DFT results

tetragonal Ag3Cu5 [I4/mmm] by EAM (force field) → bulk modulus B 143 GPa